DFT results

Calculations on the band of the N-C stretch of CH3 bonded to N (one mode per cell) at the reacting site after the step O-HfCl3* + MeNH2 → O-HfCl2(NHMe)* + HCl (earlier: HfCl4 binds at O-H and loses Cl as HCl) on α-cristobalite SiO2(101) with 4.9 single silanols per nm² (1.6 nm² cell) with PBEsol (remark: such values missed their lab check in r2SCAN+rVV10; another conformer than in r2SCAN+rVV10; the product may have lower forms) yield an ω_harm of 1080 cm⁻¹.